DFT results

1. CdIn2S2Se2 (space group C2): PET-OMAD-S (machine-learned potential) volume 26.7 Å³/atom
2. Hf2PdSi2 (space group Immm), under an applied pressure of 1.5 GPa: PET-OMat-S (machine-learned potential) minimum optical phonon frequency ω_min at the Γ point (imaginary modes negative) 92.32 cm-1
3. AgPbSeI (space group R3m): GGA-PBEsol volume 27.8 Å³/atom
4. ZrMo2VSi4 (space group Pmm2): HSEsol+SOC density of states N(E) averaged over approximately EF ± 0.2 eV 0.433 states/eV per atom
5. FeCu3 (space group P4/mmm): PET-OMat-S (machine-learned potential) (remark: doubtful) volume 12.0 Å³/atom
6. AgInTe2 (space group I-42m): PET-MAD-S 1.6+D3(BJ) (machine-learned potential) formation energy from the elements -0.27 eV per atom; vs experiment: AgInTe2 (I-42d): formation enthalpy = -123 kJ/mol
7. Ta2Ru2IrCo3 (space group C2/m): HSE calculated band gap 0.00 eV
8. stannite Cu2HgSiTe4 (space group I-42m): PET-OMAD-S (machine-learned potential) elastic stiffness constant C44 27.37 GPa, Voigt-Reuss-Hill Poisson ratio ν_VRH 0.340, longitudinal acoustic velocity (polycrystalline average) 3.479 km s⁻¹, transverse sound velocity vt of the polycrystalline aggregate 1.712 km s⁻¹, Debye temperature from elastic constants 189.6 K
9. SrCuGe3 (space group I4mm), keeping the SrPtGe3 lattice: HISS density of states N(E) averaged over approximately EF ± 0.2 eV 0.183 states/eV per atom
10. SnHf4O9 (space group C2): AM05 calculated band gap 3.61 eV
11. HgSnS (space group Pmn21): r²SCAN (remark: without LO-TO splitting) top zone-centre optical mode 271 cm-1
12. TiTa2C3 (space group Immm), keeping the HfTa2C3 lattice: r²SCAN density of states N(E) averaged over approximately EF ± 0.2 eV 0.313 states/eV per atom